Calculated properties

| Crystal | Space group | Method | Anisotropy field μ0H_A (PBE) [T] | PBE magnetic hardness parameter | Theoretical maximum magnetic energy product from PBE [kJ/m³] | Magnetization μ_0M (PBE) [T] |
|---|---|---|---|---|---|---|
| Mn1 Sb2 Ta1 | P$\bar{3}$m1 | DFT-PBE | -28.5 | 0.00 | 0 | 0.48 |